First-principles data

We ran transition-state theory on RPBE with r2SCAN+rVV10's prefactor on a single Fe adatom at a close-packed step of Cu(100) (remark: the same calculation in r2SCAN+rVV10 missed its lab check on barriers; the prefactor is assumed, and may be tenfold off) and found that its kex,down per path (T = 25 °C) is 690000 s⁻¹, its kex,down per path (T = 100 °C) is 1.6e+07 s⁻¹, its kex,down per path (T = 250 °C) is 5.5e+08 s⁻¹ and its kex,down per path (T = 400 °C) is 4e+09 s⁻¹.

We ran transition-state theory on r2SCAN+rVV10 on a single Al adatom at an A-type step on Al(111) with 50% Sb in the edge row, at every other site (remark: this method missed its lab check on barriers; the adatom is metastable, as it's lower once it enters or rearranges the surface; the added element's arrangement is assumed; the prefactor is assumed, and may be tenfold off; only a scale, as the barrier is under 3 kT) and found that its kex,down per path (T = 25 °C) is 1.6e+12 s⁻¹, its kex,down per path (T = 100 °C) is 1.8e+12 s⁻¹, its kex,down per path (T = 250 °C) is 2.2e+12 s⁻¹ and its kex,down per path (T = 400 °C) is 2.5e+12 s⁻¹.

When Mo/Pd(111) (single adatom, B step, triangular microfacet) is calculated with transition-state theory on RPBE with PBEsol's prefactor (remark: the same calculation in r2SCAN+rVV10 missed its lab check on barriers; the adatom is metastable, as it's lower once it enters or rearranges the surface; functionals disagree on its spin; the slab's magnetism may be an artefact; the prefactor is assumed, and may be tenfold off), the kex,down per path (T = 25 °C) is 8e+10 s⁻¹ and the kex,down per path (T = 100 °C) is 1.8e+11 s⁻¹.

When a single Pt adatom at a close-packed step of Ir(100) is calculated with transition-state theory on PBEsol with r2SCAN+rVV10's prefactor (remark: the same calculation in r2SCAN+rVV10 missed its lab check on barriers; the prefactor is assumed, and may be tenfold off), the kex,down per path (T = 25 °C) is 5.1e-17 s⁻¹, the kex,down per path (T = 100 °C) is 2.9e-11 s⁻¹, the kex,down per path (T = 250 °C) is 0.00010 s⁻¹ and the kex,down per path (T = 400 °C) is 0.43 s⁻¹.

When a single adatom of Ru at a step of type A (square microfacet) on Ru(0001), its edge row having W in every third site is calculated with transition-state theory on r2SCAN+rVV10 with PBEsol's prefactor (remark: this method missed its lab check on barriers; the slab's magnetism may be an artefact; the added element's arrangement is assumed; the prefactor is assumed, and may be tenfold off), the kex,down per path (T = 25 °C) is 740 s⁻¹, the kex,down per path (T = 100 °C) is 64000 s⁻¹, the kex,down per path (T = 250 °C) is 1e+07 s⁻¹ and the kex,down per path (T = 400 °C) is 1.8e+08 s⁻¹.

When an isolated Mg adatom at the A step of stepped Ag(111) (square microfacet) is calculated with transition-state theory on RPBE with r2SCAN+rVV10's prefactor (remark: the same calculation in r2SCAN+rVV10 missed its lab check on barriers; the prefactor is assumed, and may be tenfold off), the kex,down per path (T = 25 °C) is 6.6e+09 s⁻¹, the kex,down per path (T = 100 °C) is 2.1e+10 s⁻¹ and the kex,down per path (T = 250 °C) is 7.9e+10 s⁻¹.

When a single Ni adatom at a close-packed step of V(110) is calculated with transition-state theory on r2SCAN+rVV10 with PBEsol's prefactor (remark: this method missed its lab check on barriers; the adatom is metastable, as it's lower once it enters or rearranges the surface; the prefactor is assumed, and may be tenfold off), the kex,down per path (T = 25 °C) is 1.5e+07 s⁻¹, the kex,down per path (T = 100 °C) is 1.6e+08 s⁻¹, the kex,down per path (T = 250 °C) is 2.4e+09 s⁻¹ and the kex,down per path (T = 400 °C) is 1.1e+10 s⁻¹.

We ran transition-state theory on PBEsol on a single Hf adatom at a close-packed step of Ta(110) (remark: the same calculation in r2SCAN+rVV10 missed its lab check on barriers; the prefactor is assumed, and may be tenfold off) and found that its kex,down per path (T = 25 °C) is 390 s⁻¹, its kex,down per path (T = 100 °C) is 33000 s⁻¹, its kex,down per path (T = 250 °C) is 5e+06 s⁻¹ and its kex,down per path (T = 400 °C) is 8.1e+07 s⁻¹.

We ran transition-state theory on RPBE on a single Ni adatom at a close-packed step on Ni(100) (remark: the same calculation in r2SCAN+rVV10 missed its lab check on barriers; the prefactor is assumed, and may be tenfold off) and found that its kex,down per path (T = 25 °C) is 0.057 s⁻¹, its kex,down per path (T = 100 °C) is 34 s⁻¹, its kex,down per path (T = 250 °C) is 49000 s⁻¹ and its kex,down per path (T = 400 °C) is 2.7e+06 s⁻¹.

When a single Co adatom at a close-packed step of fcc Co(100) is calculated with transition-state theory on r2SCAN+rVV10 with RPBE's prefactor (remark: this method missed its lab check on barriers; the prefactor is assumed, and may be tenfold off), the kex,down per path (T = 25 °C) is 1.2 s⁻¹, the kex,down per path (T = 100 °C) is 390 s⁻¹, the kex,down per path (T = 250 °C) is 280000 s⁻¹ and the kex,down per path (T = 400 °C) is 1.1e+07 s⁻¹.

When Fe/Hf(0001) (single adatom, B step, triangular microfacet) is calculated with transition-state theory on r2SCAN+rVV10 with PBEsol's prefactor (remark: this method missed its lab check on barriers; the adatom is metastable, as it's lower once it enters or rearranges the surface; the program warned about an electronic state; functionals disagree on its spin; the slab's magnetism may be an artefact; the prefactor is assumed, and may be tenfold off), the kex,down per path (T = 25 °C) is 9.6e+06 s⁻¹, the kex,down per path (T = 100 °C) is 1.4e+08 s⁻¹, the kex,down per path (T = 250 °C) is 3.2e+09 s⁻¹ and the kex,down per path (T = 400 °C) is 1.8e+10 s⁻¹.

When Mn/Pt(111) (single adatom, B step, triangular microfacet) is calculated with transition-state theory on PBEsol (remark: the same calculation in r2SCAN+rVV10 missed its lab check on barriers; the prefactor is assumed, and may be tenfold off), the kex,down per path (T = 25 °C) is 290 s⁻¹, the kex,down per path (T = 100 °C) is 29000 s⁻¹, the kex,down per path (T = 250 °C) is 5.5e+06 s⁻¹ and the kex,down per path (T = 400 °C) is 1e+08 s⁻¹.